At the DFT (PBEsol) level, AgGeMn (I4/mmm) shows a net magnetization of 1.03 μ_B/atom.
At the PBEsol+U level, IrMoO₄ (Cmmm) (remark: not the ground state) shows a net magnetization of 0.20 μ_B/atom.